Simulation summary

| crystal | functional | remark | result |
|---|---|---|---|
| AlAs(110)/Ga₂AsP(100) [zincblende (110)] interface, lattice match 3 | r²SCAN+rVV10 with HSE06 band edges | this method missed its lab check | valence band lineup (AlAs measured from Ga₂AsP) -0.38 eV; conduction band lineup (AlAs measured from Ga₂AsP) -0.16 eV |
| cubic CdS(110)/NbFeSb(110) interface | r²SCAN+rVV10 with HSE06 band edges | - | valence band lineup (CdS measured from NbFeSb) -1.74 eV; conduction band lineup (CdS measured from NbFeSb) -0.89 eV |
| 4H SiC(11-20) on P3221 SiO2(10-10) | r²SCAN+rVV10 with HSE06 band edges | - | valence band lineup (SiC measured from SiO₂) 3.00 eV; conduction band lineup (SiC measured from SiO₂) -1.72 eV |
| Pnma Sr3SiO(100) on P-3m1 Ba3MgNb2O9(11-20) | r²SCAN+rVV10 with HSE06 band edges | - | valence band lineup (Sr₃SiO measured from Ba₃MgNb₂O₉) 4.18 eV; conduction band lineup (Sr₃SiO measured from Ba₃MgNb₂O₉) 0.61 eV |